Calculated properties

compound & symmetry & case & functional & remark & result \\
\hline
zirconium zinc gallium arsenide (ZrZnGa$_{22}$As$_{24}$) & I$\bar{4}$m2 & (116) facet & DFT (r2SCAN) & on the ZrZnGa10As12 side of (116), next to As and Zr & r2SCAN activation energy for dissociation of adsorbed H$_{2}$ 0.24 eV; DFT-r2SCAN transition-state energy for bond cleavage in H$_{2}$ -0.11 eV \\
tantalum antimonide (Ta$_{5}$Sb$_{4}$) & I4/m & (110) facet & DFT (r2SCAN) & on (110), next to Ta & r2SCAN activation energy for dissociation of adsorbed H$_{2}$ 0.40 eV; DFT-r2SCAN transition-state energy for bond cleavage in H$_{2}$ -0.02 eV; E$_{FS}$(H$_{2}$ dissociation, adjacent fragments, r²SCAN) -0.03 eV \\
SrRuGe3 & I4mm & (100) surface & DFT (r2SCAN) & on (100), next to Ru & r2SCAN activation energy for dissociation of adsorbed H$_{2}$ 0.03 eV; DFT-r2SCAN transition-state energy for bond cleavage in H$_{2}$ -0.73 eV; E$_{FS}$(H$_{2}$ dissociation, adjacent fragments, r²SCAN) -0.80 eV \\
nickel copper tin germanide (NiCu$_{5}$SnGe) & Pm & (010) facet & DFT (r2SCAN) & on the NiCu2Sn side of (010), next to Cu and Ni & r2SCAN activation energy for dissociation of adsorbed H$_{2}$ 0.05 eV; DFT-r2SCAN transition-state energy for bond cleavage in H$_{2}$ -0.18 eV; E$_{FS}$(H$_{2}$ dissociation, adjacent fragments, r²SCAN) -0.39 eV \\
Ag2CrS2F & P-3m1 & (10-12) surface & DFT (r2SCAN) & on (10−12), nearest to Cr and S & r2SCAN activation energy for dissociation of adsorbed H$_{2}$ 1.17 eV; r2SCAN H$_{2}$(g) dissociative chemisorption barrier 1.08 eV; E$_{FS}$(H$_{2}$ dissociation, adjacent fragments, r²SCAN) 0.87 eV; DFT-r2SCAN transition-state energy for bond cleavage in H$_{2}$ 1.08 eV \\
intermetallic Ni$_{2}$Cu$_{2}$Zn$_{3}$Sn(110) & I$\bar{4}$2d & - & DFT (r2SCAN) & on (110), next to Ni & r2SCAN activation energy for dissociation of adsorbed H$_{2}$ 0.12 eV; DFT-r2SCAN transition-state energy for bond cleavage in H$_{2}$ -0.13 eV \\
rhodium copper germanide (Rh$_{7}$CuGe$_{8}$) & Pm & (011) facet & DFT (r2SCAN) & on the first side of (011), next to Rh & r2SCAN activation energy for dissociation of adsorbed H$_{2}$ 0.06 eV; DFT-r2SCAN transition-state energy for bond cleavage in H$_{2}$ -0.06 eV \\
Co2ZnGa4Ge & P-1 & (111) surface & DFT (r2SCAN) & on the CoGa2 side of (111), next to Co & r2SCAN activation energy for dissociation of adsorbed H$_{2}$ 0.09 eV; E$_{FS}$(H$_{2}$ dissociation, adjacent fragments, r²SCAN) -0.51 eV \\
magnesium palladium silicide (MgPd$_{5}$Si) & P4/mmm & (001) facet & DFT (r2SCAN) & on the MgPd side of (001), nearest to Pd & r2SCAN activation energy for dissociation of adsorbed H$_{2}$ 0.20 eV; DFT-r2SCAN transition-state energy for bond cleavage in H$_{2}$ -0.24 eV; E$_{FS}$(H$_{2}$ dissociation, adjacent fragments, r²SCAN) -0.56 eV \\
rhodium bismuth antimonide (RhBiSb) & P2$_{1}$/c & (100) facet & DFT (r2SCAN) & on (100), next to Rh & r2SCAN activation energy for dissociation of adsorbed H$_{2}$ 0.07 eV; DFT-r2SCAN transition-state energy for bond cleavage in H$_{2}$ -0.18 eV; E$_{FS}$(H$_{2}$ dissociation, adjacent fragments, r²SCAN) -0.20 eV \\
intermetallic TiCuAuIn(112) & I$\bar{4}$m2 & - & DFT (r2SCAN) & on (112), nearest to Ti & r2SCAN activation energy for dissociation of adsorbed H$_{2}$ 0.34 eV; DFT-r2SCAN transition-state energy for bond cleavage in H$_{2}$ -0.08 eV \\
Li$_{6}$Mg$_{5}$Ni$_{14}$Cu$_{4}$Bi$_{16}$(0001) & R$\bar{3}$m & - & DFT (r2SCAN) & on (0001), next to Ni & r2SCAN activation energy for dissociation of adsorbed H$_{2}$ 0.36 eV; E$_{FS}$(H$_{2}$ dissociation, adjacent fragments, r²SCAN) -0.10 eV \\
strontium niobium oxide (Sr$_{7}$Nb$_{2}$O$_{12}$) & P2/c & (010) facet & DFT (r2SCAN) & on (010), next to O and Sr & r2SCAN activation energy for dissociation of adsorbed H$_{2}$ 0.13 eV; DFT-r2SCAN transition-state energy for bond cleavage in H$_{2}$ 0.00 eV; E$_{FS}$(H$_{2}$ dissociation, adjacent fragments, r²SCAN) -0.47 eV \\
magnesium palladium antimonide (Mg$_{4}$Pd$_{5}$Sb$_{4}$) & P$\bar{4}$m2 & (100) facet & DFT (r2SCAN) & on the MgPdSb side of (100), nearest to Pd & r2SCAN activation energy for dissociation of adsorbed H$_{2}$ 0.20 eV; r2SCAN H$_{2}$(g) dissociative chemisorption barrier 0.13 eV; E$_{FS}$(H$_{2}$ dissociation, adjacent fragments, r²SCAN) -0.12 eV; DFT-r2SCAN transition-state energy for bond cleavage in H$_{2}$ 0.13 eV \\
InRh$_{12}$Sb$_{10}$Se$_{13}$(101) & P1 & - & DFT (r2SCAN) & on the InSb2Se3 side of (101), next to Rh & r2SCAN activation energy for dissociation of adsorbed H$_{2}$ 0.00 eV; DFT-r2SCAN transition-state energy for bond cleavage in H$_{2}$ -0.64 eV \\
rhodium tin telluride (Rh$_{2}$SnTe) & P2$_{1}$/c & (100) facet & DFT (r2SCAN) & on the second side of (100), next to Rh & r2SCAN activation energy for dissociation of adsorbed H$_{2}$ 0.00 eV; E$_{FS}$(H$_{2}$ dissociation, adjacent fragments, r²SCAN) -0.77 eV; DFT-r2SCAN transition-state energy for bond cleavage in H$_{2}$ -0.14 eV \\
MgCd2Se3 & Imm2 & (010) surface & DFT (r2SCAN) & on (010), next to Cd and Se & r2SCAN activation energy for dissociation of adsorbed H$_{2}$ 1.28 eV; r2SCAN H$_{2}$(g) dissociative chemisorption barrier 1.22 eV; E$_{FS}$(H$_{2}$ dissociation, adjacent fragments, r²SCAN) 1.05 eV; DFT-r2SCAN transition-state energy for bond cleavage in H$_{2}$ 1.22 eV \\
strontium tin oxide (Sr$_{2}$SnO$_{4}$) & Pbam & (111) facet & DFT (r2SCAN) & on (111), next to O and Sr & r2SCAN activation energy for dissociation of adsorbed H$_{2}$ 0.09 eV; DFT-r2SCAN transition-state energy for bond cleavage in H$_{2}$ -0.02 eV; E$_{FS}$(H$_{2}$ dissociation, adjacent fragments, r²SCAN) -0.36 eV \\
barium tantalum nitride (Ba$_{2}$TaN$_{3}$) & C2/c & (010) facet & DFT (r2SCAN) & on (010), next to Ba and N & r2SCAN activation energy for dissociation of adsorbed H$_{2}$ 0.05 eV; DFT-r2SCAN transition-state energy for bond cleavage in H$_{2}$ -0.07 eV; E$_{FS}$(H$_{2}$ dissociation, adjacent fragments, r²SCAN) -0.58 eV \\
intermetallic LiRhCdSn(110) & F$\bar{4}$3m & - & DFT (r2SCAN) & on (110), next to Rh & r2SCAN activation energy for dissociation of adsorbed H$_{2}$ 0.01 eV; DFT-r2SCAN transition-state energy for bond cleavage in H$_{2}$ -0.27 eV; E$_{FS}$(H$_{2}$ dissociation, adjacent fragments, r²SCAN) -0.50 eV \\
Rh4Pd3 & R-3m & (0001) surface & DFT (r2SCAN) & on (0001), next to Pd & r2SCAN activation energy for dissociation of adsorbed H$_{2}$ 0.14 eV; DFT-r2SCAN transition-state energy for bond cleavage in H$_{2}$ -0.05 eV; E$_{FS}$(H$_{2}$ dissociation, adjacent fragments, r²SCAN) -0.75 eV \\
yttrium palladium antimonide (YPdSb) & P6$_{3}$mc & (10$\bar{1}$2) facet & DFT (r2SCAN) & on the Sb side of (10−12), next to Pd & r2SCAN activation energy for dissociation of adsorbed H$_{2}$ 0.04 eV; DFT-r2SCAN transition-state energy for bond cleavage in H$_{2}$ -0.17 eV \\
intermetallic Pd$_{4}$PtCu$_{4}$Zn(11$\bar{2}$0) & R3m & - & DFT (r2SCAN) & on (11−20), next to Pd & r2SCAN activation energy for dissociation of adsorbed H$_{2}$ 0.16 eV; DFT-r2SCAN transition-state energy for bond cleavage in H$_{2}$ -0.18 eV \\
intermetallic YbPtInGa(112) & Pnma & - & DFT (r2SCAN) & on (112), next to Pt & r2SCAN activation energy for dissociation of adsorbed H$_{2}$ 0.05 eV; DFT-r2SCAN transition-state energy for bond cleavage in H$_{2}$ -0.10 eV \\